DFT results

Task: estimate the TASK result for amorphous indium tin oxide with In:Sn = 9:1 (remark: a learned potential made the glass; not checked against measurements).
Answer: average conduction-band electron effective mass 0.231 m_0

Q: What does DFT-HSE06 give for amorphous In-Zn oxide (In:Zn = 1:3) (remark: a learned potential made the glass; not checked against measurements)?
A: The average conduction-band electron effective mass is 0.234 m_0.